Crystal & Theory & Remark & Transition-state energy relative to the adsorbed reactant [eV] \\
\hline
elementary step CH3NC(CH3)NC* + * → CH2NC(CH3)NC* + H* on Ru(10-15) & RPBE//rev-vdW-DF2 & - & 0.71 \\
Mo(CH3C(O)CHC(CH2)O)* → Mo* + CH3C(O)CHC(CH2)O* on Mo(321) & rev-vdW-DF2 & this method missed its lab check & 0.84 \\